1. SnTe$_3$ in P4/nmm, tetragonal, initial space group P4/nmm: HSE06 calculated E$_g$ 0.00 eV
2. As$_2$Mg$_2$PSbSi$_2$ in P1, triclinic: r2SCAN calculated E$_g$ 1.19 eV
3. Mg$_8$Se$_5$Te$_3$ in Cm, monoclinic: HSE06 calculated E$_g$ 2.61 eV
4. NbS$_4$W in R3m, rhombohedral: r²SCAN+D3(BJ) calculated E$_g$ 0.00 eV
5. GdCo2Ge2 in I4/mmm, #139, shear strain of +4.5% between the [001] and [100] directions: PBEsol+DMFT (remark: 4f levels left out) calculated E$_g$ 0.00 eV
6. S$_4$Se$_2$VZr$_2$ in P3m1, trigonal, under an applied pressure of 6 GPa: HSE06+D3(BJ) calculated E$_g$ 0.00 eV
7. La2PdGa3 in Fmmm, on the lattice of Sr2PdGa3: r2SCAN calculated E$_g$ 0.00 eV
8. CsHgN$_3$O$_6$ in R3, rhombohedral, -1.5% (0001) biaxial strain: r2SCAN (remark: doubtful: two programs disagree under PBEsol) calculated E$_g$ 1.64 eV
9. O$_4$SiZn$_2$ phase II, under an applied pressure of 5 GPa: HSE06 calculated E$_g$ 4.85 eV; vs measured: O4SiZn2 (willemite, R-3) at ambient pressure: band gap 5.4 eV
10. Sc3Ni2Ag in P4/mmm: LAK calculated E$_g$ 0.00 eV
11. NbP$_2$ in C2/m, monoclinic, +2% (001) biaxial strain: WC calculated E$_g$ 0.00 eV
12. Ba$_4$O$_8$SbY in Cmmm, orthorhombic: PBE0 calculated E$_g$ 5.44 eV
13. Al$_2$Co$_3$Ni in Cm, monoclinic, -0.8% (100) biaxial strain: HSE06 calculated E$_g$ 0.00 eV
14. FeNbTa in Fmmm, orthorhombic: PBEsol calculated E$_g$ 0.00 eV
15. Nb3Ir in Pm-3n: HSE06 calculated E$_g$ 0.00 eV; vs measured: band gap 0 eV (A15, a metal, no gap)
16. GeO$_8$SiSr$_4$ in Cmmm, orthorhombic: r2SCAN calculated E$_g$ 4.06 eV